Task: estimate the Boltzmann equation in r2SCAN+U, with Sn's mass set to 47.9 result for Mn2SnO4 (P4322) (temperature: 300, mass of: Sn, mass: 47.9) (remark: without scattering by spins).
Answer: average lattice thermal conductivity at room temperature (BTE, r2SCAN+U) with the atomic mass of one element changed 9.91 W/m-K, maximum directional κ_lat at room temperature from the phonon BTE with r²SCAN+U force constants and an artificial mass for one element 10.52 W/m-K, r2SCAN+U BTE phonon thermal conductivity κph in the direction of poorest heat conduction at room temperature, with one element's atomic mass changed 9.60 W/m-K, κL,max/κL,min at room temperature with the mass of one element modified (r²SCAN+U, BTE) 1.10, isotopically pure κ_lat at room temperature (orientational average, phonon BTE, r²SCAN+U, mass substitution on one element) 9.92 W/m-K and a-axis phonon thermal conductivity κph at room temperature (Boltzmann transport, r2SCAN with Hubbard U, one element's mass artificially changed) 9.60 W/m-K

Task: estimate the r2SCAN with the gap of HSE06, with independent particles result for MgTeO4 (P2/c).
Answer: largest principal static electronic refractive index n(0) 1.89 and Wemple–DiDomenico oscillator energy 10.0 eV

Task: estimate the r2SCAN meta-GGA result for Cr2S3 (P-31c) (remark: the magnetic order is undecided).
Answer: total magnetic moment per atom 0.30 μB/atom

Q: What does r2SCAN+DMFT at 600 K with a fixed double counting, paramagnetic, with an assumed rate for phonons give for Fe8Co2Ga (C2/m)?
A: The electrical resistivity at 600 K from dynamical mean-field theory is 98 μΩ-cm and the thermopower at 600 K from DMFT is -1.6 μV K⁻¹.

Task: estimate the r2SCAN+U result for BaW2O6 (C2/m).
Answer: compression modulus 91 GPa

Task: estimate the r2SCAN meta-GGA result for LiRuF6 (R-3).
Answer: Λ at κ_cum/κL = 0.5 (r2SCAN phonon BTE, 300 K) 7.6 nm and four-phonon scattering fraction for heat-carrying modes at room temperature from the Boltzmann transport equation with r2SCAN 21.0 %

Q: What does Boltzmann equation in r2SCAN, with Sc's mass set to 300 give for Sr2Sc2Sn2O (I4/mmm) (temperature: 300, mass of: Sc, mass: 300.0)?
A: The average phonon linewidth-to-frequency ratio at room temperature from the r2SCAN Boltzmann transport equation with the mass of one element modified is 3.26 %, the coherence fraction κC/(κP + κC) at room temperature from r2SCAN BTE calculations with one element's mass modified is 3.75 %, the four-phonon contribution to the total scattering rate of heat-carrying phonons at room temperature with one element's mass modified (BTE, r2SCAN) is 14.3 % and the phonon MFP at 50% κL accumulation at room temperature from the r2SCAN BTE with the atomic mass of one element modified is 12.2 nm.

Q: What does r2SCAN+U give for CuFe2V3O12 (P-1)?
A: The atomic volume is 12.9 Å³/atom.

Task: estimate the rev-vdW-DF2 result for SiS2 (P21/c).
Answer: mass density 2.24 g/cm^3 and energy relative to competing phases -412 meV atom⁻¹
As measured, SiS2 (Ibam) has a density of 2020 kg/m³ (298 K).

Q: What does r2SCAN meta-GGA give for LaIrIn2 (Cmcm)?
A: The mass density is 9.96 g/cm^3, the energy relative to competing phases is -10 meV atom⁻¹, the atomisation energy per atom is 4.66 eV per atom and the N(EF) is 0.46 per eV per atom.

Task: estimate the r2SCAN+rVV10 result for Sr3Ge2As4 (P21/c).
Answer: heat of formation -0.97 eV per atom

Task: estimate the r2SCAN meta-GGA result for Y2Rh3In5 (Cmc21).
Answer: clean-limit London penetration depth (r2SCAN, with any spin-orbit correction) 80 nm, clean-limit coherence length (r2SCAN, with any SOC correction) 432 nm, twice the first moment of the Eliashberg function α²F(ω) 74.6 meV² and logarithmic moment ω_log of the Eliashberg spectral function at the r2SCAN level, after any spin-orbit correction 9.4 meV

Task: estimate the r2SCAN+rVV10 result for RbLiMnTe2 (I-4m2).
Answer: largest atomic magnetic moment 4.31 μB, saturation magnetisation μ_0M_s 0.00 T and energetic preference for ferromagnetism over the lowest-lying alternative ordering -85 meV per magnetic atom

Q: What does r2SCAN meta-GGA give for Mg4ZnSe5 (P21)?
A: The modulus of rigidity is 19 GPa and the Young's modulus E is 51 GPa.

Task: estimate the r2SCAN meta-GGA result for Tb2Mo2C3 (C2/m).
Answer: mass density 8.67 g/cm^3, energy relative to competing phases -53 meV atom⁻¹ and N(EF) 0.21 per eV per atom

Task: estimate the r2SCAN meta-GGA result for Sr3Au4Sn4 (Immm).
Answer: heat of formation -0.63 eV per atom

Q: What does r2SCAN+rVV10, without spin-orbit coupling, over all directions give for rutile SnO2 (P42/mnm)?
A: The effective mass of electrons is 0.22 m_e.
Experimentally, it has an electron mass of 0.3 m_e (density-of-states).

Q: What does r2SCAN+U give for CrGeO4 (C2/m)?
A: The heat of formation is -1.97 eV per atom.

Q: What does HSE06 hybrid DFT give for BaZnPF (P4/nmm)?
A: The calculated Eg^dir is 1.23 eV and the calculated energy gap including spin-orbit interaction is 1.19 eV.

Q: What does r2SCAN meta-GGA give for Ga8As7P (F-43m)?
A: The modulus of rigidity is 49 GPa and the Young's modulus E is 120 GPa.

Q: What does r2SCAN+DMFT at 600 K with a fixed double counting give for ThHf2Co9 (R-3m) (remark: with mostly assumed scattering)?
A: The electronic thermal conductivity κe in the paramagnetic state at 600 K from DMFT is 18.7 W/m-K.

Q: What does r2SCAN meta-GGA give for AcHf2N3 (Immm)?
A: The atomic volume is 14.8 Å³/atom.

Q: What does HSE06 hybrid DFT give for SmTe (Pm-3m)?
A: The atomic volume is 28.1 Å³/atom.

Q: What does DFT (PBEsol) give for a Hf4PdCu(001) slab (Cmmm)?
A: The surface energy is 2.07 J m-2.

Task: estimate the r2SCAN meta-GGA result for Sc6Ni5 (Immm).
Answer: calculated Eg 0.00 eV

Task: estimate the r2SCAN meta-GGA result for monoclinic Cu2GeS3 (Cc) (remark: without LO-TO splitting).
Answer: maximum zone-center phonon frequency (no LO-TO splitting) 398 1/cm

Task: estimate the r2SCAN meta-GGA result for Tm6Ni2Pb (Immm) (wavelength: 430, thickness: 10).
Answer: smallest principal plasma frequency ħω_p 1.27 eV, intermediate-to-maximum principal plasma frequency ratio 0.99, power reflection coefficient at 430 nm 49 %, LSPR quality factor −ε′/ε″ (λ = 430 nm) 0.06, CIE L* 77 and a* 1

Task: estimate the HSE06 hybrid DFT result for NbCoSn half-Heusler.
Answer: calculated Eg 1.44 eV

Q: What does HSE06 hybrid DFT give for stannite-type Cu2MgSnSe4?
A: The atomic volume is 24.3 Å³/atom.

Task: estimate the Eliashberg theory (on r2SCAN's linear response, with PBEsol's spin-orbit correction) result for Na2Tl4Pb3 (C2/m) (remark: relaxed again into space group C2/m).
Answer: r2SCAN electronic specific heat coefficient γ, including any spin-orbit correction 18.08 mJ/(mol K²), superconducting transition temperature from anisotropic Eliashberg theory in r2SCAN, including any correction for spin-orbit coupling 3.1 K, electron-phonon mass enhancement parameter λ at the r2SCAN level, after any spin-orbit coupling correction 1.04, r2SCAN-based isotropic Migdal–Eliashberg critical temperature corrected for spin-orbit interaction where applicable 3.1 K, relative spread of the superconducting gap over the Fermi surface (r2SCAN, with any SOC correction) 17 % and clean-limit London penetration depth (r2SCAN, with any spin-orbit correction) 85 nm

Task: estimate the Meep, on r2SCAN+U with the gap of HSE06 result for NiFe2O4 (P4122) (gap: HSE06).
Answer: mask-induced best-focus difference between two pitches 6.7 nm and image contrast of the mask's dense lines 99.6 %

Task: estimate the DFT (PBEsol) result for rock-salt LaO.
Answer: electron-phonon resistivity at room temperature along the direction of highest conductivity 15.23 μΩ-cm, ratio of the largest to the smallest principal resistivity 1.00, phonon-limited electrical resistivity at 77 K from the Ziman formula 1.96 μΩ-cm, relative temperature coefficient of the electron-phonon resistivity, d(ln ρ)/dT, at room temperature 0.384 % per K, τ_Drude(300 K) 7.1 fs and PBEsol plasma energy 6.72 eV